Calculated properties

[DFT-HSE06] ordered Hf0.5Zr0.5O2 [Pc], substitutional Si on the Hf site paired with substitutional W on the Hf site (SiHf–WHf), ordered alloy, lowest-energy configuration for each charge state (remark: not checked against measurements): change in formation energy at a hydrostatic volume change of -1.5% (charge +2, Fermi level at the valence band top) = -101 meV, change in formation energy at -1% strain under uniaxial stress along [100] (charge +2, Fermi level at the valence band top) = 109 meV, change in formation energy at +1% strain under uniaxial stress along [100] (charge +2, Fermi level at the valence band top) = -133 meV
[DFT-HSE06] Si, Te-vacancy complex (TeSi–VSi), ground-state structure at each charge state q (remark: the spin is unsure): change in formation energy at a hydrostatic volume change of -1.5% (charge 0) = -49 meV, change in formation energy at a hydrostatic volume change of +1.5% (charge 0) = 26 meV, change in formation energy at -2% biaxial strain in the (001) plane in the most favourable orientation (charge 0) = -172 meV, change in formation energy at +2% biaxial strain in the (001) plane in the most favourable orientation (charge 0) = -19 meV, change in formation energy at -1% strain under uniaxial stress along [110] in the most favourable orientation (charge 0) = -48 meV, change in formation energy at +1% strain under uniaxial stress along [110] in the most favourable orientation (charge 0) = -13 meV